{"compound": "CuPt-ordered In₀.₅Ga₀.₅P", "space_group": "R3m", "experiment": "In0.5Ga0.5P (partially ordered, R3m): electron mass 0.08 m_e (film, from linear shift of interface free-electron to acceptor line in GaAs/In0.5Ga0.5P heterostructure, magneto-photoluminescence)", "method": "revPBE+D3(BJ)", "electron effective mass [m_e]": 0.10}
{"compound": "GaAl3AsSb3", "space_group": "Cm", "system": "+2% biaxial strain in the (100) plane, other dimensions held", "method": "GGA-PBEsol", "remark": "doubtful: the gap is so narrow that the bands may be inverted", "electron effective mass [m_e]": 0.04}
{"compound": "ZrGeO₄", "space_group": "P4̄m2", "system": "at 3 gigapascals", "method": "GLLB-SC", "electron effective mass [m_e]": 0.33}
{"compound": "Ti₃GeO₈", "space_group": "Cmmm", "system": "(010) plane strained biaxially by +2.4%, remaining dimensions unchanged", "method": "GFN1-xTB (tight binding)", "remark": "doubtful", "electron effective mass [m_e]": 1.68}
{"compound": "ordered In₀.₂₅Ga₀.₅Al₀.₂₅Sb", "space_group": "Pm", "method": "mBJ", "electron effective mass [m_e]": 0.04}
{"compound": "Mg₂Cd₄S₃Se₃", "space_group": "P3m1", "system": "at 2 gigapascals", "method": "r²SCAN", "electron effective mass [m_e]": 0.18}
{"compound": "ordered SrZr₀.₅Ti₀.₅O₃", "space_group": "Pmm2", "system": "at 6 gigapascals", "method": "WC", "electron effective mass [m_e]": 1.14}
{"compound": "lonsdaleite (C)", "space_group": "P6₃/mmc", "system": "(0001) plane strained biaxially by +2%, remaining dimensions unchanged", "experiment": "unstrained C (diamond, Fd-3m): electron mass 0.386 m_e (single crystal, conductivity, time-resolved cyclotron resonance)", "method": "GGA-PBEsol", "electron effective mass [m_e]": 0.38}
{"compound": "tetragonal ZrOS", "system": "biaxially strained by -0.75% in the (001) plane", "method": "DFT-LDA", "electron effective mass [m_e]": 0.39}
{"compound": "ordered NaTa₀.₅Nb₀.₅O₃", "space_group": "P4/mmm", "system": "biaxially strained by -3% in the (001) plane", "method": "GGA-PBEsol", "remark": "doubtful", "electron effective mass [m_e]": 0.37}
{"compound": "zincblende ZnS", "experiment": "electron mass 0.34 m_e (cubic)", "method": "DFT-LDA", "electron effective mass [m_e]": 0.17}
{"compound": "HfWO5", "space_group": "I4mm", "method": "DFT-LDA", "remark": "doubtful", "electron effective mass [m_e]": 0.41}
{"compound": "ordered Sc₀.₅Ga₀.₅N", "space_group": "P4̄m2", "method": "GGA-PBE", "electron effective mass [m_e]": 0.31}
{"compound": "cubic Cs₃Sb", "space_group": "Fm3̄m", "system": "uniaxially strained by +1.2% along [110]", "method": "GGA-PBEsol", "electron effective mass [m_e]": 0.16}
{"compound": "ordered Hf₀.₅Zr₀.₂₅Ti₀.₂₅O₂", "space_group": "C222", "method": "GGA-PBEsol", "electron effective mass [m_e]": 0.85}
{"compound": "CaCo₂O₄", "space_group": "Fd3̄m", "method": "PBEsol+U", "electron effective mass [m_e]": 1.19}
{"compound": "Au₃AsSe₃", "space_group": "R3c", "method": "GGA-PBEsol", "electron effective mass [m_e]": 0.21}
{"compound": "Sn2Zn3SeTe4", "space_group": "Cm", "method": "GGA-PBE", "remark": "doubtful: the gap is so narrow that the bands may be inverted", "electron effective mass [m_e]": 0.33}
{"compound": "ordered Sn₀.₅Si₀.₅O₂", "space_group": "P2₁", "method": "GGA-PBE", "electron effective mass [m_e]": 0.59}
{"compound": "Mn3SO6", "space_group": "R3", "method": "GGA-PBEsol", "electron effective mass [m_e]": 0.38}
{"compound": "ordered AlAs₀.₅Sb₀.₅", "space_group": "P3m1", "system": "uniaxial [11̄00] strain of +2%, laterally clamped", "method": "PBE+D3", "electron effective mass [m_e]": 0.20}
{"compound": "PbMg2SeTe2", "space_group": "Imm2", "system": "+2% uniaxial strain along [010], other dimensions held", "method": "BLYP+D3", "remark": "doubtful", "electron effective mass [m_e]": 0.36}
{"compound": "MgZn₅O₆", "space_group": "Cm", "system": "biaxially strained by -1.5% in the (001) plane", "method": "GGA-PBEsol", "electron effective mass [m_e]": 0.20}
{"compound": "NbS₂Cl₂", "space_group": "C2/m", "system": "uniaxially strained by -3.6% along [001]", "method": "GGA-PBE", "remark": "doubtful", "electron effective mass [m_e]": 0.84}
{"compound": "In₆P₅As", "space_group": "C222", "system": "biaxially strained by +2.4% in the (001) plane", "method": "r2SCAN+D3(BJ)", "electron effective mass [m_e]": 0.05}
{"compound": "Ga₃PAs₂", "space_group": "Cm", "system": "uniaxially strained by +1.2% along [001]", "method": "GGA-PBE", "electron effective mass [m_e]": 0.04}
{"compound": "C₅Si", "space_group": "P3m1", "method": "r²SCAN", "electron effective mass [m_e]": 0.42}
{"compound": "TiBr2", "system": "sheet", "method": "r2SCAN+rVV10", "electron effective mass [m_e]": 1.18}
{"compound": "Y3ScIn4Ga4N12", "space_group": "P3m1", "method": "GGA-PBE", "electron effective mass [m_e]": 0.17}
{"compound": "RbAgO", "space_group": "I4/mmm", "system": "same cell size and shape as CsAgO", "method": "PBE+D3(BJ)", "electron effective mass [m_e]": 0.57}
{"compound": "Hf3ZrO8", "space_group": "Pmm2", "system": "on the lattice of Hf3TiO8", "method": "GGA-PBE", "electron effective mass [m_e]": 1.22}
{"compound": "HfTiO4", "space_group": "R-3m", "method": "vdW-DF", "electron effective mass [m_e]": 1.06}